[PBEsol] m-hafnium oxide, interstitial arsenic atom (As_i), in the lowest-energy configuration along its migration path (remark: not checked against measurements): defect relaxation volume in charge state -1 at E_F = E_VBM = 12.5 Å3, defect relaxation volume in charge state -1 at E_F = E_CBM = 11.0 Å3
[HSE06 ΔSCF on r²SCAN+rVV10 geometries] OH-terminated α-cristobalite SiO2(101) bearing 4.9 single Si–OH groups per square nanometer, Ru atom (in C2HO3Ru; bonded to 2 C and O, and to 2 O of the surface) of the adsorbed product of the step O-Ru(C5H5)(CO)2* + H2O → O-Ru(OH)(CO)2* + CpH (earlier: RuCpEt(CO)2 binds at O-H and loses Et as C2H6), adsorbed at a surface density of 0.61 × 10¹⁴ per cm² (remark: its lab check passed, but had no case like this; its calibration, in a metal, may not carry over; the product may have lower forms; less sure for a transition metal in a compound): Ru 3d5/2 core-level binding energy (CLBE, from the surface's pre-adsorption vacuum level, aligned to one measured peak) = 289.59 eV
[r²SCAN+rVV10] freestanding (011)-oriented Hf0.5Zr0.5O2 thin film 4 cation layers thick, cut from the ferroelectric orthorhombic Pca2_1 phase, c as the polar axis, Hf layers alternating with Zr layers, 37 Å² surface cell with 1 H⁺ bound to the negative side and 1 OH⁻ to the positive side (remark: not checked against measurements): surface energy (mean of both faces, relative to the crystal and free H2O at 0 K) = 1.29 J/m^2, E_rel w.r.t. monoclinic P21/c bulk and H2O(g) at 0 K = 794.6 meV per cation, bulk energy difference ΔE, parent phase minus monoclinic (P21/c) phase = 38.7 meV per cation, reaction energy relative to the bare film per pair of charges added to the surfaces, with uptake of H2O (negative if favorable) = -3.421 eV
[ωB97M-V/SMD//B3LYP-D4] aqueous reaction H3PO4 + H10N6OSi4 (SMILES O[Si]12N[SiH]3N[SiH](N[SiH](N3)N1)N2) → H13N6O5PSi4 (SMILES N[SiH]1N[SiH]2N[SiH](N1)N[Si](O)(OP(=O)(O)O)N2), 1 M in pure H2O, no dissociation, no explicit solvent waters (remark: checked against only a few measurements): G(products) − G(reactants) at 25 °C = -132.5 kJ/mol, electronic reaction energy ΔE = -189.3 kJ/mol
[PBEsol] alpha-molybdenum digermanide, relaxed using the r2SCAN functional, b the shortest axis and c the longest: Fermi velocity averaged over the Fermi surface = 3.29 ×10⁵ m/s
[r²SCAN on r²SCAN+rVV10 geometries] bare (100) face of MgO, surface O atom (bonded to 4 Mg, and to W of the adsorbate; 0.5 Å above the adsorbate-free surface's top heavy atom) beside intact adsorbed WF6, adsorbed at a surface density of 0.71 × 10¹⁴ per cm² (remark: a bond of the surface opens): initial-state Bader charge of O (no core hole) = -1.35 e
[PBE0-D3(BJ) on r²SCAN+rVV10 geometries] amorphous SiO2 (OH/Si = 1/6, modeled as Si36O75H6), one He atom, guest in the most stable position of one cell, its centre 3.04 Å from the nearest atom of the empty glass, nearest guest–host pair He–O at 3.05 Å (remark: not checked against measurements; the glass is a bond-switching model): solution energy E_sol (gas-phase reference, negative = bound) = -0.05 eV
[CCSD(T)//ωB97X-D3(BJ)] the gas-phase dissociative electron attachment e⁻ + GeH3Ph → GeH2Ph + H⁻ (remark: not checked against measurements): thermochemical threshold at 0 K = 2.82 eV
[CCSD(T)//ωB97X-D3(BJ)] dissociative (e,2e) reaction of gas-phase OsH3 leading to neutral OsH2 and the H⁺ ion (remark: not checked against measurements): thermochemical threshold at 0 K = 16.59 eV
[ωB97M-V//ωB97X-D3(BJ)] gas-phase dissociative electron attachment e⁻ + WCp2 → WCp + Cp⁻ (remark: not checked against measurements; a ground state's spin is unsure; a structure keeps a stray imaginary mode): thermochemical threshold at 0 K = 4.27 eV
[transition-state theory on optB88-vdW//r²SCAN+rVV10 (no better than guessing on published processes)] bare Ru(0001) versus methylated amorphous SiO2 (a model of SiOCH), with 2.8 Si-CH3 and 1.4 OH per nm², initial uptake of bis(2,4-dimethylpentadienyl)ruthenium after the inhibitor acetic acid (100 Pa; a full layer wherever it stays), precursor pressure of 10 Pa (remark: r2SCAN+rVV10 missed its lab check on sticking probabilities; first steps on ideal surfaces, not a film's selectivity; one patch of a glass that a learned potential made; the slab may have a lower form; this approach missed its lab check on selectivity; uptake on Ru(0001) is rough; uptake on SiOCH is rough): log10 of the uptake rate ratio of Ru(0001) to SiOCH at 150 °C = -25.8, log10 of the uptake rate ratio of Ru(0001) to SiOCH at 250 °C = -21.2, log10 of the uptake rate ratio of Ru(0001) to SiOCH at 350 °C = -18.2
[PBEsol] gallium nitride (GaN) (No. 186), ordered alloy formed by replacing 1 out of every 4 Ga atoms with In, wurtzite, charge-neutral Ga3InN4 supercell, space group P3m1, In occupying entire (0001) planes, uniaxial tension along [0001], other stress components relaxed: true tensile stress at 1% strain = 3.04 GPa, true tensile stress at 2.5% strain = 7.62 GPa, true tensile stress at 5% strain = 15.0 GPa, true tensile stress at 7.5% strain = 21.5 GPa, true tensile stress at 10% strain = 26.9 GPa, true tensile stress at 12.5% strain = 30.4 GPa